When the (112) surface of FePd2Au (space group I4/mmm) is calculated with r2SCAN meta-GGA, the surface energy σ is 1.44 J/m2.
We ran r2SCAN meta-GGA on alpha-beryllium chloride and found that its incompressibility is 8 GPa.
When Ni5P4 (space group P3m1) is calculated with r2SCAN meta-GGA (remark: the crystal is unstable), the exothermicity of reaction with solid S is 0.66 eV per S atom.
When Ga2Fe2Te5 (space group R-3m) is calculated with r2SCAN meta-GGA, the volume is 28.4 Å3/atom.
When RuCoLiO4 (space group Imma) is calculated with r2SCAN meta-GGA, the volume is 10.2 Å3/atom.
When AlBiSe2F4 (space group C2/m) is calculated with r2SCAN+rVV10, the formation energy per atom is -2.40 eV/atom.
When wurtzite-derived beryllium silicon nitride(110) surface is calculated with r2SCAN meta-GGA, the surface energy σ is 2.44 J/m2.
When magnesium metasilicate (space group Pmma) is calculated with r2SCAN meta-GGA, the formation energy per atom is -2.96 eV/atom. Experiment gives MgSiO3 (I) a formation enthalpy of -1548.9 kJ/mol, or -3.2107 eV/atom (298.15 K, HF solution calorimetry).
When MnHfSi(11-21) surface (space group P-62m) is calculated with r2SCAN meta-GGA, the surface energy σ is 2.00 J/m2.
We ran r2SCAN+rVV10 on NbCoTe2 (space group P2_1/c) and found that its incompressibility is 42 GPa.
We ran HSE06 hybrid DFT on V3BeLi6O3H6F23 (space group R3) and found that its calculated minimum vertical gap between the valence and conduction bands is 5.62 eV, its density ρ is 1.28 g cm⁻³ and its energy relative to competing phases is 37 meV per atom.
When barium cuprate (space group Cmcm) is calculated with r2SCAN+U, the incompressibility is 89 GPa. In experiments on BaCuO2 (Im-3m), the bulk modulus is 114 GPa.